Compound & Symmetry & Theory & Result & measured \\
\hline
Ca$_{5}$Ga$_{2}$As$_{6}$ & Pbam, no. 55 & r²SCAN+rVV10 & crystallographic density D$_{x}$ 4.28 g/cm^3; formation energy with respect to competing phases -20 meV/atom; cohesive energy (E$_{coh}$) 3.87 eV/atom & density 4.11 g/cm³ (orthorhombic, directly measured) \\
CdBeSe$_{2}$ & I$\bar{4}$2d, no. 122 & DFT-r2SCAN & shear modulus G 30 GPa; modulus of elasticity 77 GPa & - \\